DFT results

PBEsol gives Na8Ba2Bi3Sb (Pm) a mean distance between the Na site and its first-shell neighbors of 3.467 Å.
PBEsol predicts that Na4IrS4 (C2/m) (remark: not the ground state) has a mean distance between the Na site and its first-shell neighbors of 3.218 Å.